Ba$_2$HfZrO$_6$ [P4/mmm] was studied in PBE, where its lattice constant a equals 4.218 Å and its lattice constant c equals 8.438 Å.